Calculated properties

Crystal	System	Theory	Remark	E_sol (vs. free gas, < 0 if bound) [eV]	Zero-point energy (ZPE) contribution to the energy of solution [eV]
amorphous SiO2 of low density	one Ne atom, at one cell's lowest site, centred 3.05 Å from the nearest atom of the undisturbed glass, closest contact Ne to O 3.06 Å	r2SCAN+rVV10	not checked against measurements; the glass is a bond-switching model	-0.12	0.01